DFT results

| crystal | case | theory | remark | ν_min of the three N modes (host fixed) [cm⁻¹] | second-highest of the three vibrational frequencies of N in the frozen host [cm⁻¹] | nitrogen vibrational wavenumber in the fixed host (highest of three modes) [cm⁻¹] |
|---|---|---|---|---|---|---|
| an extra N atom in amorphous Ta50C25N25 | in one cell, at the highest saddle of the easiest endless path, with nearby atoms C 1.48, Ta 2.06, Ta 2.06, Ta 2.09 Å away | r2SCAN | a learned potential made the glass; no mode is imaginary here, as the unstable one also moves the host | 325 | 674 | 769 |